First-principles data

| crystal | symmetry | case | lab value | theory | remark | result |
|---|---|---|---|---|---|---|
| adsorbed BCl3 on a fluorinated wz-ZnO (10-10) surface carrying 11.9 F atoms per nm² | - | coverage 0.75 per nm², reacted: split into BCl2 (on O) and Cl (on Zn), 1 B-Cl bond opened | - | ωB97M-V//r2SCAN+rVV10 | not checked against measurements; the surface is metastable, as it has a lower form; other products may be lower | reactive adsorption energy from the gas (negative if exothermic) -2.05 eV |
| diffusion of the Si self-interstitial in bulk C11b WSi2 | - | - | - | r2SCAN meta-GGA | not checked against measurements | migration barrier 0.44 eV |
| one Cu atom on free-standing monolayer 1H-MoS2 with one S vacancy in the upper face, at 4% biaxial tension | - | at the transition state for passing through | - | r2SCAN+rVV10 | the top is a crossing of two electronic states | height above the sheet's mid-plane -1.03 Å; Bader charge of Cu 0.34 e; Hirshfeld moment of Cu 0.03 μB; net spin moment 1 μB; shortest Cu-S distance 2.07 Å; shortest Cu-Mo distance 2.54 Å |
| diamond cubic elemental silicon | Fd-3m | substitutional Co (CoSi) | Si (Fd-3m): defect level above the valence band 0.4 eV (for Co, donor, thermal and optical), defect level above the valence band 0.23 eV (for Co, donor, probably substitutional, activation energy), defect level above the valence band 0.39 eV (for Co, acceptor), defect level below the conduction band 0.53 eV (for Co, acceptor, atomic configuration uncertain, Hall effect or DLTS) | HSE06 hybrid DFT | less sure for a partly filled d or f shell; this method missed its lab check | transition level above valence band (+1/0) 0.13 eV; transition level below conduction band (+1/0) 1.01 eV; transition level above valence band (0/-1) 0.77 eV; transition level below conduction band (0/-1) 0.37 eV |
| Cl_S defect in a free-standing 2H-MoS2 monolayer | - | - | - | HSE06 hybrid DFT | such sites, shapes and spins missed their lab check | net spin moment (charge +1) 0.0 μB; distance from the Cl atom to its nearest neighbour, Mo (charge +1) 2.45 Å; Bader charge of the Cl atom (charge +1) -0.50 e; net spin moment (charge 0) 1 μB; distance from the Cl atom to its nearest neighbour, Mo (charge 0) 2.47 Å; Bader charge of the Cl atom (charge 0) -0.54 e |
| α-cristobalite SiO2(101) with 4.9 single silanols per nm² | - | loss peak (mostly the O-H stretch of hydrogen-bonded OH bonded to Si; the lower in wavenumber of 2 such) in the infrared difference spectrum (after less before, reacting groups only, field normal to the surface, 20 cm-1 line width) of the step Hf-O-H* + ZrCl4 → Hf-O-ZrCl3* + HCl (earlier: HfCl4 binds at O-H and loses Cl as HCl, then H2O replaces the grafted group's Cl with OH, releasing HCl (three times)), 1.6 nm² cell | - | r2SCAN+rVV10 | not checked against measurements; the product may have lower forms | infrared intensity lost (per cell, as that of one line of the same height) 71 km/mol |
| gas-phase oxidative addition Ru(chd)(CO)2 + NH3 → RuH(NH2)(chd)(CO)2 | - | chd: 1,3-cyclohexadiene | - | ωB97M-V//ωB97X-D3(BJ) | this method missed its lab check on transition metals' reaction enthalpies | reaction enthalpy at 298 K 24.0 kJ/mol; Gibbs energy of reaction at 100 °C and 1 bar 78.5 kJ/mol; Gibbs energy of reaction at 200 °C and 1 bar 93.2 kJ/mol; Gibbs energy of reaction at 300 °C and 1 bar 107.7 kJ/mol; Gibbs energy of reaction at 400 °C and 1 bar 122.0 kJ/mol |
| N DB with three Ga back bonds near the Al2O3/(0001) GaN interface | - | 1.1 Å into the GaN from interface 2, the N face, (000-1), of GaN against Al2O3, total charge +1, reaction: among the atoms of N-H + H on an anion, a step that breaks N-H and O-H and forms N-H, Al-O and O-H | - | r2SCAN + transition-state theory with a kT/h prefactor | one path at one site in one model; a more direct path may be much lower; not checked against measurements | log10 of the zero-point-corrected reverse rate per second (at 125 °C) -7.3; log10 of the zero-point-corrected reverse rate per second (at 400 °C) 1.2 |
| the reaction CH2CC* → CH2* + C2* on Si-terminated hexagonal MoSi2(10-11) | - | - | - | harmonic transition-state theory on r2SCAN+rVV10//rev-vdW-DF2 | the same calculation in rev-vdW-DF2 missed its lab check on barriers; the surface itself rearranges; the barrier may be too low, as DFT didn't follow the whole path | log10 of the forward rate constant in s⁻¹ (200 °C) 3.2; log10 of the forward rate constant in s⁻¹ (300 °C) 4.9; log10 of the forward rate constant in s⁻¹ (400 °C) 6.1; log10 of the backward rate constant in s⁻¹ (300 °C, per site at unit coverages) 5.0 |
| HI* + * → H* + I* on Al/Co-terminated CoAl(110), with * a surface site | - | - | - | rev-vdW-DF2 | this method missed its lab check; the saddle is mainly another motion than the bond's breaking | activation barrier from the adsorbed reactant 0.03 eV; energy of the transition state relative to the gas-phase reactant -0.63 eV |
| gaseous SiH2(iBu) | - | name: dihydrido(isobutyl)silicon | - | ωB97M-V//ωB97X-D3(BJ) | - | Si 3p share of the extra electron's orbital in the relaxed anion 71 %; Si 3s share of the extra electron's orbital in the relaxed anion 18 %; H 1s share of the extra electron's orbital in the relaxed anion 5 %; C 2p share of the extra electron's orbital in the relaxed anion 4 %; root-mean-square radius of the extra electron's orbital in the relaxed anion 1.8 Å |
| isolated neutral B–V atom pair | - | lowest electronic state found, spin-unrestricted | - | scalar-relativistic r2SCAN | - | expectation value of S² (0.35 Å apart) 1.00; expectation value of S² (0.4 Å apart) 1.00; expectation value of S² (0.45 Å apart) 1.00; expectation value of S² (0.5 Å apart) 1.00; expectation value of S² (0.6 Å apart) 1.00; expectation value of S² (0.7 Å apart) 1.00 |